Calculated properties

formula	space group	case	method	remark	surface energy [J/m2]
Sc2Fe3Co (1 1 0) surface	P4332	-	r2SCAN meta-GGA	-	2.26
LiCaYMg3N4 (11-20) surface	P3m1	-	r2SCAN+rVV10	-	1.92
BaPdGa6	P4/mmm	(111) surface	r2SCAN+rVV10	-	1.09
Nd6O7Se2	P2/m	(11-3) surface	r2SCAN meta-GGA	perhaps lowered by a distortion	0.64